DFT results

diamond cubic Si, Ta_i, charge +1, spin 1, about C3v symmetry, nucleus: Si with 4 Si at 2.35 to 2.44 Å and 1 Ta at 2.75 Å, 2.75 Å from the atom with the most spin, mean of 3 alike by HSE06 hybrid DFT (remark: the ground state is unsure; sensitive to the k-mesh; the isotropic part lacks core polarization) -> ²⁹Si isotropic hyperfine coupling constant -4.57 MHz, anisotropic ²⁹Si hyperfine constant b (A∥ = a + 2b) -7.39 MHz